{"formula": "TaWMo2Se8", "sg": "P3m1, No. 156", "xc": "DFT-PBE", "density of electronic states g(E) within roughly 0.4 eV on either side of the Fermi level [states/eV per atom]": 0.200}